At the B3LYP-D4/C-PCM level, the first-formed intermediate in the aqueous reaction of H3PO4 with the SiO2 model cluster SiF3-OSiH3 that cleaves the silicon–oxygen bond (1 further explicit water, etchant at 1 mol/L, associative path; at this point: adduct) shows a Si-O distance (bond to the leaving group) of 1.659 Å.
At the transition-state theory on HSE06-D3(BJ)//r2SCAN+rVV10 with a ωB97M-V cluster correction level, the etch step (*C)2(*CH)CH + CH3(g) → (*C)2(*CH)C• + CH4(g) (CH3• taking H) on C(100)-(2×1) diamond surface bearing two H per surface dimer, one on each atom (1.01 nm² cell) (remark: r2SCAN+rVV10 missed its lab check on barriers; semilocal DFT tends to lower or remove radicals' barriers) shows a log10 of the rate of crossing the barrier in s⁻¹ (from the gas at 1 Torr, per free site, 25 °C) of -4.3, a log10 of the rate of crossing the barrier in s⁻¹ (from the gas at 1 Torr, per free site, 250 °C) of -0.9, a log10 of the rate of crossing the barrier in s⁻¹ (from the gas at 1 Torr, per free site, 600 °C) of 1.1 and a log10 of the rate constant of crossing the barrier in s⁻¹ (from the adsorbed state, 25 °C) of 1.7.
At the DFT (r2SCAN) level, amorphous gallium zinc oxide (1:1 Ga:Zn) with one O replaced by F (at an O site originally bonded to Ga at 1.85 Å, Ga at 1.86 Å, Ga at 1.87 Å, Fermi level at the conduction band minimum, against ½F2 and ½O2) (remark: a learned potential made the glass; not checked against measurements; one site in one model) shows a formation energy (charge +1) of -0.16 eV.
At the PBE0-D3(BJ)/SMD//B3LYP-D4 level, NH3-facilitated water attack on cluster-modeled Ta2O5 (TaO(OH)2-OTaO(OH)2) with Ta-O bond rupture in an aqueous medium (3 further explicit waters, etchant at 1 mol/L, hydrolysis) (remark: this method missed its lab check; rough, as its top isn't a saddle; the metal has fewer neighbors than in many solids, so may react far more easily than its film; the metal may hold too few waters; ωB97M-V's barriers on metals are below measured ones; forms with a further bridge, which can be much lower, were left out) shows a Gibbs energy barrier at 25 °C (largest rise from the reactants or any minimum reached first) of 59.4 kJ/mol and a log10 of the Eyring rate per bond in s⁻¹ (25 °C, 1 mol/L of etchant) of 2.4.
According to DFT (r2SCAN), Ar migration by the interstitial mechanism in TiSi (space group Pnma) (at the highest saddle for diffusion along [010], Ar next to 3 Ti and 2 Si, host Ti displaced off the lattice sites) (remark: rough, from a coarse k-mesh) has a relaxation volume of 30.0 Å³.
According to rev-vdW-DF2, an ordered monolayer of the carboxylic acid C12H24O3 (R-COOH → RCOO* + H*, R = 11-hydroxyundecyl, H* on a surface anion) on bare GaN(10-10) (3.04 molecules per nm², 1 per cell) has a number of gauche bonds in the tails of 0 per cell, a mean number of bonds to the surface of 2 per molecule and a mean bond length from the molecule's O to the surface's Ga of 2.00 Å.
At the r2SCAN on HSE06 geometries level, a Rh-for-Zr substitution in baddeleyite (zirconia) (charge 0, spin 1/2, about C1 symmetry, nucleus: O with 1 Rh at 2.08 Å and 3 Zr at 2.18 to 2.30 Å, 2.08 Å from the atom with the most spin) shows a quadrupole coupling eQVzz/h of ¹⁷O of -3.61 MHz and a net spin on the atom (in its Voronoi cell) of 0.038 electrons.
At the DFT (r2SCAN) level, an O vacancy close to the o-HfO2(100)/a-Al2O3 heterointerface (1.3 Å into the amorphous Al2O3 from interface 1, at a site bonded to 3 Al) (remark: one site in one model; includes a wider rearrangement of the stack; not converged with the cell's size; a lower structure may be missing; the same calculation in HSE06 missed its lab check) shows a transition level above valence band of orthorhombic HfO2 (+2/0) of 3.12 eV.
According to r2SCAN with HSE06 band edges, a vanadium-for-Ti substitution in tetragonal lead titanate (space group P4mm) (remark: this method missed its lab check on levels) has a zero phonon line (electron capture at charge +1) of 1.61 eV, a relaxation energy (electron capture at charge +1) of 0.61 eV and a classical barrier to nonradiative capture (electron capture at charge +1) of 0.41 eV.
According to DFT (LDA), polar Pca2₁ ZrO2 with cation-site fractions of 12.5% Sc and 6.25% Mo (stress-free, one quasi-random Zr26Sc4Mo2O64 cell) (remark: not checked against measurements) has a mean optical permittivity of 5.73.
According to PBEsol on r2SCAN+rVV10 geometries, a shorted capacitor of wurtzite Zn0.67Mg0.33O (0001) between Hf(0001) electrodes (8 cation planes thick, ordered alloy with zigzag chains of the rarer cation, hcp Hf strained to fit the film, single domain) (remark: the same calculation in HSE06 missed its lab check; an interface reacted; a band edge is near the Fermi level in r2SCAN+rVV10, so carriers may spill into the film) has an electron barrier (interface that the polarization points away from) of -0.60 eV, an electron barrier (interface that the polarization points toward) of -0.49 eV, a hole barrier (interface that the polarization points away from) of 2.21 eV and a hole barrier (interface that the polarization points toward) of 2.11 eV.
At the RPBE//rev-vdW-DF2 level, RhCl(CO)2* → RhCl(CO)* + CO* on Cl-precovered (5.9 nm⁻²) Al/Rh-terminated RhAl(110) (1.01 nm² cell) (remark: an adsorbed state may be short-lived) shows an activation barrier from the adsorbed reactant of 0.65 eV.
According to DFT (r2SCAN), an O atom (bonded to 1 In, 1 Ga and 1 Zn; 2.90 Å from the defect) at interstitial H (charge -1; as H on metal; nearest metals Ga at 1.6 Å, Zn at 2.6 Å, Ga at 2.8 Å, Zn at 2.9 Å and In at 3.0 Å) in non-crystalline In–Ga–Zn oxide with [In]:[Ga]:[Zn] = 1:2:1 (remark: such values missed their lab check; a learned potential made the glass; usually not the lowest form at this charge; includes a lasting rearrangement of the glass) has a quadrupole coupling C_Q of ¹⁷O of 3.18 MHz and a field-gradient asymmetry η of 0.74.
According to r2SCAN on HSE06 geometries, Ge on Y's site next to N on O's site in cubic Y2O3 (space group Ia-3) (charge +3, spin 1/2, on the Y site with 6 O at a mean 2.28 Å, about C1 symmetry, nucleus: Y with 6 O at 2.18 to 2.42 Å, 3.3 Å from the atom with the most spin) (remark: the isotropic part lacks core polarization) has an isotropic ⁸⁹Y hyperfine coupling a of -7.50 MHz and an axial ⁸⁹Y hyperfine coupling b (A∥ = a + 2b) of -1.28 MHz.
According to ωB97M-V/SMD//B3LYP-D4, the wet-etch step in which aqueous OH⁻ breaks the Nb-O bond of the Nb2O5 cluster model NbO(OH)2-ONbO(OH)2 (3 further explicit waters, etchant at 1 mol/L, hydrolysis) (remark: this method missed its lab check; the change with temperature is unreliable; rough, as its top isn't a saddle; the metal has fewer neighbors than in many solids, so may react far more easily than its film; the metal may hold too few waters; ωB97M-V's barriers on metals are below measured ones; forms with a further bridge, which can be much lower, were left out) has a Gibbs energy barrier at 80 °C (largest rise from the reactants or any minimum reached first) of 24.9 kJ/mol and a log10 of the Eyring rate per bond in s⁻¹ (80 °C, 1 mol/L of etchant) of 9.2.
At the DFT (r2SCAN) level, the recoil ejection of F from the surface of Si(110):H (1 H per top Si) after H → F exchange at 7.2 sites/nm² (kick along the outward normal to the F atom, which has 1 F-Si bond to the surface and lies 0.03 Å below the highest atom, 1.25 nm² cell at 0 K) (remark: Bader's method divides the host's own bonds unreliably) shows a mean Bader charge of the Si bonded to it (before the kick) of 0.89 e.